At the SevenNet-l3i5 (machine-learned potential) level, Ca₆SiGeO₂ [Fm3̄m, cubic] shows a shear modulus (Hill average) of 37.78 GPa, a Young's modulus (Hill average) of 96.06 GPa, a highest zone-centre vibration of the computed cell of 318.6 cm⁻¹, a Poisson's ratio (Hill average) of 0.271, a longitudinal speed of sound in a polycrystal of 6.419 km/s and a transverse speed of sound in a polycrystal of 3.596 km/s.

According to SCAN, BaCa₂Sb₂ [P3̄m1, trigonal] has a mean electron effective mass of 0.53 electron masses.

At the vdW-DF-cx level, Mg₃Ca [I4/mmm, tetragonal] (same cell size and shape as Mg₃Y) shows a density of states within about 0.2 eV of the Fermi level of 0.641 states/eV per atom.

At the DFT-PBEsol level, CdSbS₂Br [C2/m, monoclinic] (remark: without LO-TO splitting) shows a highest zone-center phonon frequency of 309 cm⁻¹.